Zr4HfTaMo2C8 (C2/m) ((001) plane strained biaxially by +1%) was studied in DFT (r2SCAN), where its longest Zr–X distance (X = first-shell neighbor) equals 2.347 Å and its lattice strain Δd/d0 of the (001) planes equals -0.595 %.
Within MACE-MPA-0 (machine-learned potential), Ni3Zn2Sn (P-3m1) (+1.2% shear strain between [11-20] and [0001]) is found to have a strain energy per atom of 0.178 meV per atom and a shearing stress of 0.357 GPa.
CrRuBr6 (C2/m) was studied in r2SCAN+rVV10, where its ρ equals 5.015 g cm⁻³, its mean nearest-neighbour distance equals 2.501 Å, its lattice constant a equals 6.291 Å, its lattice parameter b equals 11.22 Å, its c-axis lattice parameter equals 6.290 Å and its β (conventional cell) equals 109.3 °.
Na4CdAs2 (R-3m) was studied in DFT (r2SCAN), where its θD from the mean sound velocity equals 217.2 K.